Simulation summary

| crystal | space group | system | method | remark | result |
|---|---|---|---|---|---|
| NaCoCl3 | Cmc21 | - | rev-vdW-DF2 | - | hole mass (harmonic mean over directions) 3.230 m_e; largest spin moment on one atom 2.430 μB |
| Pt7Cu intermetallic | Fm-3m, No. 225 | [111] axis strained uniaxially by -2% | DFT-LDA | - | theoretical band gap 0.00 eV |
| calcium rhodium germanide CaRh3Ge2 | P6/mmm, No. 191 | - | GGA-PBEsol | doubtful: the k-mesh, or the interpolation on it, may be too coarse | density of states within about 0.2 eV of the Fermi level 0.324 states/eV per atom |
| C7H13Cl2N | P2_12_12_1, No. 19 | under 2 GPa | r²SCAN+D3(BJ) | without LO-TO splitting | highest zone-center phonon 3161 cm-1 |